First-principles data

Calculations on NaLiCa2SbP (Pm) with HSE yield an average distance d_avg from Sb to the 8 nearest atoms of 3.051 Å.